First-principles data

With transition-state theory on ωB97M-V//r²SCAN+rVV10, we obtain for the reaction C2H5* + H2O → C2H6O + H* at a full inhibitor layer of iodoethane (bound by EtI → C2H5* + I*; 1.7 per nm²) on amorphous HfO2 surface bearing 6.7 OH groups per nm² (1.19 nm² cell, gas at 10 Pa) (remark: r2SCAN+rVV10 missed its lab check on layers' densities and losses; one patch of a glass that a learned potential made; other bonds change too) an Arrhenius-form activation energy for release of the gaseous product from the surface at 250 °C of 0.98 eV and a log10 of the desorption rate constant of the gaseous product in s⁻¹ at 250 °C of 8.0.
With transition-state theory on r²SCAN+rVV10, we obtain for the reaction O-H* + Ni(dmap)2 → O-Ni(dmap)* + Hdmap (Ni(dmap)2 = bis(1-dimethylamino-2-propoxo)nickel) at a full inhibitor layer of (dimethylamino)trimethylsilane (bound by SiMe3(NMe2) + H* → SiC3H9* + C2H7N; 0.7 per nm²) on methylated amorphous SiO2 with 2.8 Si-CH3/nm² and 1.4 OH/nm² (model of SiOCH) (1.45 nm² cell, gas at 10 Pa) (remark: not checked against measurements; one patch of a glass that a learned potential made; the slab may have a lower form; with estimated vibrations) an Arrhenius-form activation energy for release of the gaseous product from the surface at 250 °C of 0.89 eV, a log10 of the pre-exponential of the product desorption step in s⁻¹ at 250 °C of 19.4 and a log10 of the desorption rate constant of the gaseous product in s⁻¹ at 250 °C of 10.9.